First-principles data

Within r2SCAN meta-GGA, monoclinic HgIn$_{4}$Sb$_{4}$Te in Cm is found to have a unit-cell edge length c of 19.15 Å, a density of 5.972 g/cm^3, a mean nearest-neighbour (NN) spacing of 2.819 Å and a mean bond length at the In site for 4-fold coordination of 2.840 Å.